Computed values

Formula & Method & Adatom–Rh bond length (shortest) at the most stable site [Å] & Vertical distance above the outermost atom of the clean surface, at the minimum-energy site [Å] & Atoms-in-molecules (AIM) charge at the lowest-energy site [e] & Adatom local spin magnetic moment, magnitude, by Hirshfeld analysis at the energetically most favorable site [μ_B] \\
\hline
single Au adatom on the Rh(110) surface & PBEsol & 2.68 & 1.41 & -0.25 & 0.00 \\